Simulation summary

At the PBEsol level, ScIrBa2O6 [P4/mmm, tetragonal] (P4/mmm configuration, 67% heteroatomic pairs) (remark: doubtful) shows a cell volume per atom of 13.3 A^3/atom.
According to WC, K3BSb2 [C2/c, monoclinic] (lattice parameters set to K3BAs2 values) has a hole conductivity effective mass (directional harmonic mean) of 0.595 m_0.
According to PBEsol, ordered Hg0.2Mg0.4Zn0.4Se0.2Te0.8 [Cm, monoclinic] (+2% biaxial strain in (010), no Poisson relaxation) has an E_strain of 7.118 meV atom⁻¹ and a mean biaxial stress (tension positive) of 1.881 GPa.
According to r2SCAN+D3(BJ), C4H10N4O2 [P2_1/c, monoclinic] (+3.6% shear, axes [010] and [001]) has a CBM effective mass of 2.56 m_0.
According to r²SCAN, NiRuSi [P4/nmm, tetragonal] (remark: doubtful: the cell is unstable against strain in DFT) has a G_VRH of 83.48 GPa, a Hill Young's modulus E_H of 223.7 GPa, an elastic stiffness coefficient c11 of 270.4 GPa, an elastic stiffness coefficient c12 of 224.5 GPa, an elastic stiffness coefficient c13 of 178.7 GPa and an elastic stiffness coefficient c33 of 405.0 GPa.
At the HSE06 level, YZrCo2 [P4/mmm] (remark: doubtful) shows a magnetic moment of 0.34 μB/atom.
At the PBEsol level, Cd3PbSe4 [Pm-3m] shows a ν_VRH of 0.309, a polycrystalline longitudinal sound velocity of 3.716 km s⁻¹, a polycrystalline transverse sound velocity of 1.953 km s⁻¹ and a θ_D from elastic constants of 225.9 K.
At the HSEsol level, Pb2Mn2Ba [I4/mmm, tetragonal] shows a calculated bandgap energy of 0.00 eV.
At the BEEF-vdW level, SnPb4S2Se3 [R-3m, rhombohedral] (remark: doubtful: it includes the strain energy of another functional's geometry) shows an enthalpy of formation of -0.57 eV per atom.
At the BEEF-vdW level, ordered Ba0.5Sr0.5LaNO [R3m, rhombohedral] (R3m configuration, 10% heteroatomic pairs) (remark: doubtful: it includes the strain energy of another functional's geometry) shows an enthalpy of formation of -1.97 eV per atom.
According to PET-OMat-S (machine-learned potential), GaHf2C [R3m, rhombohedral] (external pressure of 2 GPa) has a cell volume per atom of 16.3 A^3/atom.
According to PBEsol, B2 ScAg [Pm-3m, cubic] (-0.5% (001) biaxial strain) has a minimum optical phonon frequency ω_min at the Γ point (imaginary modes negative) of 172.8 cm⁻¹.